First-principles data

According to LAK on r2SCAN geometries, an In atom (bonded to 5 O and 1 H; to 5 O without the defect; 2.25 Å from the defect) at an O vacancy holding two H (charge +2; as one H on metal and a hydroxyl; the missing O was bonded to 3 In; nearest metals In at 2.1 Å, In at 2.5 Å, Zn at 2.8 Å, In at 2.9 Å and Zn at 3.4 Å) in amorphous multicomponent oxide with In, Ga and Zn cations in a mole ratio of 4:2:3 (remark: such values missed their lab check, which had only other elements; a learned potential made the glass) has a quadrupole coupling C_Q of ¹¹⁵In of -335 MHz.
At the ωB97M-V/C-PCM//B3LYP-D4 with no outer waters level, the aqueous half-reaction [MoF(OH)4(H2O)]⁻ + H⁺ + e⁻ ⇌ [MoF(OH)3(H2O)2]⁻ (remark: the same calculation in ωB97M-V/SMD missed its lab check) shows a standard reduction potential vs SHE of -0.67 V.